Computed values

## cuprite (cuprous oxide), niobium atom occupying a copper lattice site
r²SCAN results
niobium Bader net charge at a total defect charge of 0: 1.57 e
niobium Bader net charge at a total defect charge of -1: 1.52 e
niobium Bader net charge at a total defect charge of -2: 1.70 e